Simulation summary

r2SCAN+rVV10 predicts that the orthorhombic CdP₂(100)/orthorhombic Bi₂SiO₅(100) interface has a shortest interatomic distance across the interface of 2.29 Å and an interfacial dipole shift of -1.25 eV.

r2SCAN+rVV10 gives the cubic Ac(111)/monoclinic SrAl₄O₇(100) interface a shortest interatomic distance across the interface of 2.38 Å and an interfacial dipole shift of 1.41 eV.

r2SCAN+rVV10 predicts that the hexagonal Pt₂Si₃(0001)/cubic Ge(111) interface has a shortest interatomic distance across the interface of 2.39 Å and an interfacial dipole shift of -0.256 eV.

r2SCAN+rVV10 predicts that the hexagonal Cd(0001)/trigonal HfSe₂(0001) interface has a shortest interatomic distance across the interface of 2.97 Å and an interfacial dipole shift of -1.12 eV.

r2SCAN+rVV10 predicts that the cubic Pt(111)/hexagonal MoTe₂(0001) interface has a shortest interatomic distance across the interface of 2.59 Å and an interfacial dipole shift of 1.28 eV.

r2SCAN+rVV10 gives P-6m2 NbN(10-10) on R-3 In6WO12(11-20) a shortest interatomic distance across the interface of 1.91 Å and an interfacial dipole shift of 1.66 eV.

r2SCAN+rVV10 gives Im-3m Mo(110) on Cmcm BaZnOS(110), fit 2 a shortest interatomic distance across the interface of 2.03 Å and an interfacial dipole shift of 1.35 eV.

r2SCAN+rVV10 predicts that Fm-3m Ag(110) on Ibam Ba2ZnAs2(010) has a shortest interatomic distance across the interface of 2.71 Å and an interfacial dipole shift of 2.02 eV.

r2SCAN+rVV10 predicts that the cubic ZnS(110)/cubic C(110) interface has a shortest interatomic distance across the interface of 1.82 Å.

r2SCAN+rVV10 predicts that the tetragonal WSi₂(001)/tetragonal WO₃(001) interface has a shortest interatomic distance across the interface of 1.65 Å and an interfacial dipole shift of -1.64 eV.

r2SCAN+rVV10 gives the cubic ErAs(100)/tetragonal Ca₄Bi₂O(001) interface a shortest interatomic distance across the interface of 3.00 Å and an interfacial dipole shift of 0.470 eV.

r2SCAN+rVV10 gives I4/mmm In(110) on P2/c GdTaO4(11-1) a shortest interatomic distance across the interface of 2.42 Å and an interfacial dipole shift of 0.515 eV.

r2SCAN+rVV10 predicts that the orthorhombic Ir₂Si(100)/cubic Cu₃NbSe₄(100) interface has a shortest interatomic distance across the interface of 2.29 Å and an interfacial dipole shift of -0.317 eV.

r2SCAN+rVV10 predicts that the hexagonal Cr₂AlC(0001)/rhombohedral AgInO₂(112̄0) interface, lattice match 2 has a shortest interatomic distance across the interface of 1.95 Å and an interfacial dipole shift of 0.550 eV.

r2SCAN+rVV10 gives the cubic Sr₃SnO(100)/tetragonal MgGeAs₂(001) interface, lattice match 2 a shortest interatomic distance across the interface of 1.97 Å and an interfacial dipole shift of -1.80 eV.

r2SCAN+rVV10 predicts that Fm-3m LaSb(100) on Pca21 ZrO2(100) has a shortest interatomic distance across the interface of 2.31 Å and an interfacial dipole shift of -0.507 eV.

r2SCAN+rVV10 gives the cubic ZnTe(100)/cubic ZnGa₂O₄(100) interface, lattice match 2 a shortest interatomic distance across the interface of 1.96 Å and an interfacial dipole shift of 0.534 eV.

r2SCAN+rVV10 predicts that the cubic Au(111)/hexagonal Sc₂O₂S(0001) interface has a shortest interatomic distance across the interface of 2.53 Å and an interfacial dipole shift of 0.842 eV.

r2SCAN+rVV10 gives the cubic NiSi₂(111)/rhombohedral LiRhO₂(0001) interface, lattice match 2 a shortest interatomic distance across the interface of 2.66 Å and an interfacial dipole shift of 2.19 eV.

r2SCAN+rVV10 gives the rhombohedral RbLuO₂(0001)/cubic Si(111) interface a shortest interatomic distance across the interface of 3.77 Å.

r2SCAN+rVV10 gives the orthorhombic Gd₃NbO₇(010)/tetragonal Cu₂ZnSnS₄(001) interface a shortest interatomic distance across the interface of 1.67 Å.

r2SCAN+rVV10 predicts that Fm-3m Al(111) on Pbca ZnAs(001) has a shortest interatomic distance across the interface of 2.51 Å and an interfacial dipole shift of -0.334 eV.

r2SCAN+rVV10 predicts that P63/mmc CuS(0001) on I41/amd WB(001) has a shortest interatomic distance across the interface of 2.01 Å.

r2SCAN+rVV10 gives the cubic Ag(100)/cubic RuTe₂(100) interface a shortest interatomic distance across the interface of 2.75 Å and an interfacial dipole shift of -0.248 eV.